Simulation summary

crystal	system	method	remark	result
a-GaZnO (Ga:Zn = 2:1)	O atom (bonded to 2 Ga and 1 Zn; to 3 Ga without the defect; 3.63 Å from the defect) at interstitial H (charge -1; as a hydroxyl; nearest metals Ga at 2.4 Å, Zn at 2.5 Å, Ga at 2.7 Å, Zn at 2.8 Å and Ga at 2.9 Å)	HSE06 on r²SCAN geometries	such values missed their lab check; a learned potential made the glass; metals trap two of the electrons; includes a lasting rearrangement of the glass	quadrupole coupling C_Q of ¹⁷O 3.48 MHz
a-InGaO (In:Ga = 2:1)	O atom (bonded to 3 In and 1 Ga at 1.93 to 2.26 Å), defect-free, quenched sample 3	HSE06 on r²SCAN geometries	such values missed their lab check; a learned potential made the glass	quadrupole coupling C_Q of ¹⁷O 2.97 MHz
InGaZnO4 (amorphous)	O atom (bonded to 2 In and 2 Zn; 3.47 Å from the defect) at an O vacancy with one H 2.7 Å away (charge -1; as H on metal; the missing O was bonded to 1 In and 3 Zn; the metals nearest to the vacant site are In at 1.4 Å, Zn at 2.2 Å, Zn at 2.4 Å, Zn at 3.0 Å and In at 3.2 Å)	LAK on r²SCAN geometries	such values missed their lab check; a learned potential made the glass; metals trap two of the electrons, and in HSE06 such forms are almost never as stable as charge +1; includes a lasting rearrangement of the glass	quadrupole coupling C_Q of ¹⁷O 3.37 MHz
a-GaZnO (Ga:Zn = 1:5)	O atom (of a hydroxyl; neighbours Zn at 1.95 Å (which has 4 O), Zn at 2.03 Å (4 O); H at 0.967 Å; 0.97 Å from the defect) at interstitial H (charge -1; as a hydroxyl; nearest metals Zn at 2.5 Å, Zn at 2.5 Å, Zn at 3.3 Å, Zn at 3.4 Å and Zn at 3.6 Å)	HSE06 on r²SCAN geometries	such values missed their lab check; a learned potential made the glass; it may ionize in a larger cell; metals trap two of the electrons, and in HSE06 such forms are almost never as stable as charge +1; the sign means little, as η is near 1	quadrupole coupling C_Q of ¹⁷O 7.26 MHz; field-gradient asymmetry η 0.91
a-InZnO (In:Zn = 1:1)	O atom (bonded to 4 In; 3.09 Å from the defect) at interstitial H (charge -1; as a hydroxyl; nearest metals In at 2.6 Å, In at 2.7 Å, In at 3.2 Å, In at 3.2 Å and In at 3.4 Å)	HSE06 on r²SCAN geometries	such values missed their lab check; a learned potential made the glass; it may ionize in a larger cell; metals trap two of the electrons, and in HSE06 such forms are almost never as stable as charge +1	quadrupole coupling C_Q of ¹⁷O 2.68 MHz
amorphous multicomponent oxide with In, Ga and Zn cations in a mole ratio of 10:1:1	O atom (bonded to 3 In; 2.82 Å from the defect) at an O vacancy (charge 0; the missing O was bonded to 4 In; nearest metals In at 1.5 Å, In at 1.9 Å, In at 2.4 Å, In at 2.6 Å and In at 3.7 Å)	DFT (r2SCAN)	such values missed their lab check; a learned potential made the glass; includes a lasting rearrangement of the glass	quadrupole coupling C_Q of ¹⁷O 4.17 MHz; field-gradient asymmetry η 0.47
amorphous In-Ga oxide (In:Ga = 1:1)	O atom (bonded to 1 In and 2 Ga at 1.83 to 2.16 Å), defect-free, quenched sample 8	DFT (r2SCAN)	such values missed their lab check; a learned potential made the glass	quadrupole coupling C_Q of ¹⁷O 5.19 MHz; field-gradient asymmetry η 0.03
Ga2O3 (amorphous)	O atom (bonded to 3 Ga; 2.60 Å from the defect) at interstitial H (charge -1; as H on metal; nearest metals Ga at 1.7 Å, Ga at 1.9 Å, Ga at 2.8 Å, Ga at 3.2 Å and Ga at 3.3 Å)	LAK on r²SCAN geometries	such values missed their lab check; a learned potential made the glass; usually not the lowest form at this charge	quadrupole coupling C_Q of ¹⁷O 6.02 MHz
a-InZnO (In:Zn = 2:1)	O atom (bonded to 2 In and 2 Zn at 1.94 to 2.40 Å), defect-free, quenched sample 5	DFT (r2SCAN)	such values missed their lab check; a learned potential made the glass	quadrupole coupling C_Q of ¹⁷O -2.60 MHz; field-gradient asymmetry η 0.87
a-InGaO (In:Ga = 1:2)	O atom (bonded to 1 In and 2 Ga; to 1 In and 3 Ga without the defect; 2.21 Å from the defect) at an O vacancy (charge +2; the missing O was bonded to 1 In and 2 Ga; nearest metals Ga at 2.1 Å, Ga at 2.2 Å, In at 2.9 Å, In at 3.3 Å and Ga at 3.4 Å)	DFT (r2SCAN)	such values missed their lab check; a learned potential made the glass	quadrupole coupling C_Q of ¹⁷O -3.63 MHz; field-gradient asymmetry η 0.71
amorphous multicomponent oxide with In, Ga and Zn cations in a mole ratio of 1:1:2	O atom (bonded to 1 In, 1 Ga and 2 Zn; 3.43 Å from the defect) at interstitial H (charge -1; as a hydroxyl; nearest metals Zn at 2.5 Å, Zn at 2.5 Å, Zn at 2.7 Å, Ga at 2.8 Å and In at 3.1 Å)	DFT (r2SCAN)	such values missed their lab check; a learned potential made the glass; it may ionize in a larger cell; metals trap two of the electrons, and in HSE06 such forms are almost never as stable as charge +1; includes a lasting rearrangement of the glass	quadrupole coupling C_Q of ¹⁷O 2.74 MHz; field-gradient asymmetry η 0.31
a-InGaO (In:Ga = 1:5)	O atom (bonded to 3 Ga; 3.08 Å from the defect) at an O vacancy with two H 4.2 and 7.2 Å away (charge +2; as one H on metal and a hydroxyl; the missing O was bonded to 3 Ga; the metals nearest to the vacant site are Ga at 1.9 Å, Ga at 2.2 Å, Ga at 2.3 Å, Ga at 3.0 Å and Ga at 3.0 Å)	LAK on r²SCAN geometries	such values missed their lab check; a learned potential made the glass	quadrupole coupling C_Q of ¹⁷O 5.99 MHz